LuWN3 (space group Ama2) by PET-OMAD-S (machine-learned potential) (remark: without LO-TO splitting) -> maximum zone-center phonon frequency (no LO-TO splitting) 887 cm⁻¹
Mo4SnGeC2 (space group P-6m2) by PBEsol (remark: without LO-TO splitting) -> maximum zone-center phonon frequency (no LO-TO splitting) 616 cm⁻¹